[the study of adsorption in HSE06+D4 (starting from r2SCAN's structures)] yttrium vanadium oxide (YVO3) (Pnma), (121) facet: HSE06-D4 adsorption energy of CO = -0.81 eV, HSE06-D4 adsorption energy of H2O = -1.27 eV, HSE06-D4 relative adsorption energy ΔΔE_ads(CO − H2O) = 0.45 eV
[the study of adsorption in HSE06+D4 (starting from r2SCAN's structures)] rock-salt zirconium monoboride (Fm-3m), (100) facet: HSE06-D4 adsorption energy of CO = -2.935 eV